Formula  Space group  System  Method  c-axis resistivity–mean free path product [10⁻¹⁶ Ω m²]
ZnAu  No. 164  (3+3) SL  r2SCAN  15.07
AgPt  No. 129  same cell size and shape as RuPt  PBEsol  15.08